DFT results

ordered Sn0.125Ge0.875 [#215], aluminum at an interstitial site | DFT (r2SCAN) | Al binding energy (one added atom) -2.75 eV | intercalation voltage for one added Al atom -0.92 V | V(host + one Al atom) − V(host) 26.3 Å³ | change in total magnetization of the cell upon insertion of one Al atom 0.00 μ_B
BaNiO2 [#63], aluminum at an interstitial site | r2SCAN+U (remark: with one Ni atom pushed out of its site, with the framework broken) | Al binding energy (one added atom) 1.59 eV
HfZr2N [#36], aluminum at an interstitial site | DFT (r2SCAN) | Al binding energy (one added atom) -1.97 eV | intercalation voltage for one added Al atom -0.66 V | V(host + one Al atom) − V(host) 21.1 Å³ | change in total magnetization of the cell upon insertion of one Al atom 0.00 μ_B
ordered CdTe0.5Se0.5 [#115], aluminum at an interstitial site | DFT (r2SCAN) | Al binding energy (one added atom) -2.75 eV | intercalation voltage for one added Al atom -0.92 V | V(host + one Al atom) − V(host) 25.7 Å³ | change in total magnetization of the cell upon insertion of one Al atom 0.00 μ_B
ordered CdTe0.8Se0.2 [#156], aluminum at an interstitial site | r2SCAN+rVV10 (remark: with one Cd atom pushed out of its site, may include the filling of a band, with the framework broken) | Al binding energy (one added atom) -1.71 eV
Mg3MoO6 [#146], aluminum at an interstitial site | DFT (r2SCAN) | Al binding energy (one added atom) 2.15 eV | intercalation voltage for one added Al atom 0.72 V | V(host + one Al atom) − V(host) 9.2 Å³ | change in total magnetization of the cell upon insertion of one Al atom 3 μ_B
ordered InAs0.5P0.5 [#115], aluminum at an interstitial site | r2SCAN+rVV10 (remark: with one In atom pushed out of its site, sensitive to the k-mesh, may include the filling of a band, with the framework broken) | Al binding energy (one added atom) -2.80 eV
scandium carbodiimide [#167], aluminum at an interstitial site | DFT (r2SCAN) (remark: with one Sc atom pushed out of its site, may include the filling of a band, with the framework broken) | Al binding energy (one added atom) -1.57 eV
Hf4N5 [#87], aluminum at an interstitial site | DFT (r2SCAN) | Al binding energy (one added atom) 1.46 eV | intercalation voltage for one added Al atom 0.49 V | V(host + one Al atom) − V(host) -4.3 Å³ | change in total magnetization of the cell upon insertion of one Al atom 0.00 μ_B
W2N3 [Cm], interstitial Al | DFT (r2SCAN) | Al binding energy (one added atom) 1.15 eV | intercalation voltage for one added Al atom 0.38 V | V(host + one Al atom) − V(host) 5.5 Å³ | change in total magnetization of the cell upon insertion of one Al atom 2.59 μ_B
Zr3Ta2C5 [R-3m], interstitial Al | DFT (r2SCAN) | Al binding energy (one added atom) -5.96 eV | intercalation voltage for one added Al atom -1.99 V | V(host + one Al atom) − V(host) 19.9 Å³ | change in total magnetization of the cell upon insertion of one Al atom 0.00 μ_B
Hf4CN3 [R-3m], interstitial Al | DFT (r2SCAN) (remark: with one N atom pushed out of its site, with the framework broken) | Al binding energy (one added atom) -7.95 eV
ScHf5N6 [#12], aluminum at an interstitial site | DFT (r2SCAN) (remark: with one N atom pushed out of its site, with the framework broken) | Al binding energy (one added atom) -8.93 eV
ordered In0.75Al0.25N [#8], native aluminum interstitial | DFT (r2SCAN) (remark: may include the filling of a band, with the framework broken) | Al binding energy (one added atom) -2.34 eV
alpha-lead dioxide [#60], aluminum at an interstitial site | DFT (r2SCAN) | Al binding energy (one added atom) 7.16 eV | intercalation voltage for one added Al atom 2.39 V | V(host + one Al atom) − V(host) 27.5 Å³ | change in total magnetization of the cell upon insertion of one Al atom 0.00 μ_B
β-silicon nitride [#176], aluminum at an interstitial site | DFT (r2SCAN) (remark: with one Si atom pushed out of its site, with the framework broken) | Al binding energy (one added atom) -4.43 eV